Calculated properties

- C-doped Cu Σ3(111) grain boundary (interstitial site 1, 5-fold supercell): r2SCAN (CP2K, on a learned potential's structure, mesh ang: 44, transmission mesh ang: 220) specific GB resistivity γ 0.409 fΩ m²
- C-doped Mo Σ17(530) grain boundary (spacious substitutional site): LDA (CP2K, on a learned potential's structure, mesh ang: 28, transmission mesh ang: 130) specific GB resistivity γ 0.775 fΩ m²
- a Σ3(112) grain boundary in W with H in hole 1: LDA (CP2K, on a learned potential's structure) specific GB resistivity γ 0.994 fΩ m²
- (11-21) grain boundary in ruthenium with carbon occupying interstitial position 1: r2SCAN (our DFT code, on a learned potential's structure, transmission mesh ang: 130) specific GB resistivity γ 0.647 fΩ m²
- Σ13(134) grain boundary in Mo with vacancies at both the loose site and the tight site: LDA (SIESTA, on a learned potential's structure, single-ζ) specific GB resistivity γ 0.723 fΩ m²
- intergranular boundary parallel to (11-22) in Ru: r2SCAN (CP2K, on a learned potential's structure, mesh ang: 28, transmission mesh ang: 130) specific GB resistivity γ 0.396 fΩ m²
- a Σ11(113) grain boundary in Ir with Si in hole 1 and B in hole 2 and C in hole 3, in a 2-fold cell: r2SCAN (CP2K, on a learned potential's structure, mesh ang: 28, transmission mesh ang: 130) specific GB resistivity γ 1.056 fΩ m²
- Ru (10-12) grain boundary with substitutional O at the loose site: r2SCAN (CP2K, on a learned potential's structure, mesh ang: 28, transmission mesh ang: 130) specific GB resistivity γ 0.622 fΩ m²
- Cu Σ9(114) grain boundary with a vacancy at the loose site: r2SCAN (our DFT code, on a learned potential's structure) specific GB resistivity γ 0.283 fΩ m²
- S-doped Mo Σ3(111) GB (substitution at the compact site): LDA (CP2K, on a learned potential's structure, grid ry: 600, mesh ang: 28, transmission mesh ang: 130) specific GB resistivity γ 1.245 fΩ m²
- Σ11(113) grain boundary in rhodium with carbon occupying interstitial position 1: r2SCAN (CP2K, on a learned potential's structure, mesh ang: 40, transmission mesh ang: 190) specific GB resistivity γ 0.424 fΩ m²
- Cu Σ5(100) twist GB + O_Cu (tight site): LDA (CP2K, on a learned potential's structure, grid ry: 600, mesh ang: 28, transmission mesh ang: 130) specific GB resistivity γ 0.484 fΩ m²
- Mo Σ13(320) GB with substitutional C at the large-volume site and substitutional S at the small-volume site: LDA (SIESTA, on a learned potential's structure, single-ζ) specific GB resistivity γ 0.965 fΩ m²
- Σ11(332) grain boundary in Cu with S in hole 1 and C in hole 3 and its roomy atom taken out and S for its tight atom: r2SCAN (our DFT code, on a learned potential's structure, cutoff ev: 500, mesh ang: 28, transmission mesh ang: 130) specific GB resistivity γ 1.100 fΩ m²
- Si-decorated Σ3(112) GB in Ir (interstitial position 1): LDA (SIESTA, on a learned potential's structure, single-ζ) specific GB resistivity γ 0.585 fΩ m²
- a Σ5(310) grain boundary in Mo with O in hole 3 and C for its roomy atom and O for its tight atom: r2SCAN (our DFT code, on a learned potential's structure, mesh ang: 28, transmission mesh ang: 130) specific GB resistivity γ 2.467 fΩ m²
- O-doped Mo Σ3(111) grain boundary (interstitial site 3, 2-fold supercell): r2SCAN (CP2K, on a learned potential's structure) specific GB resistivity γ 0.938 fΩ m²
- Σ17(410) grain boundary in Mo with O at interstitial site 1 and S at the tight substitutional site: LDA (CP2K, on a learned potential's structure, grid ry: 600, mesh ang: 28, transmission mesh ang: 130) specific GB resistivity γ 0.994 fΩ m²